DFT results

When an O atom (bonded to 1 In, 1 Ga and 1 Zn; to 1 In, 1 Ga and 2 Zn without the defect; 3.09 Å from the defect) at an O vacancy (charge +2; the missing O was bonded to 2 In, 1 Ga and 1 Zn; nearest metals Ga at 2.2 Å, In at 2.3 Å, In at 2.6 Å, Zn at 3.7 Å and Zn at 3.7 Å) in reduced-density amorphous InGaZnO₄ (ρ = 5.53 g cm⁻³) is calculated with r2SCAN meta-GGA (remark: not checked against measurements; a learned potential made the glass; includes a lasting rearrangement of the glass; without the cell's charged background, about 0.2 eV higher per unit of positive charge; with the core hole its sign may differ), the initial-state O 1s binding-energy shift (relative to its element's mean in the defect-free film) is -0.58 eV and the initial-state O 1s binding-energy shift (relative to the same atom without the defect) is -0.78 eV. When the reaction O-H* + Ru(cymene)(chd) → O-Ru(cymene)(chd·H)* (Ru(cymene)(chd) = (1,3-cyclohexadiene)(p-cymene)ruthenium) at a full inhibitor layer of (dimethylamino)trimethylsilane (bound by SiMe3(NMe2) + H* → SiC3H9* + C2H7N; 2.8 per nm²) on a-SiO₂ with an OH site density of 4.1 sites/nm² (1.45 nm² periodic slab model) is calculated with ωB97M-V//r2SCAN+rVV10 (remark: not checked against measurements; a spectator ligand has slipped on or left its metal; one patch of a glass that a learned potential made; the slab has a lower form), the transition-state energy (relative to the separated reactants) is 2.42 eV, the activation barrier (from the adsorbed state) is 3.28 eV, the shift of the transition-state energy by the inhibitor (inhibited less uninhibited surface, each at its best site) is 3.17 eV and the reaction energy (from the separated reactants to the adsorbed products) is 1.24 eV.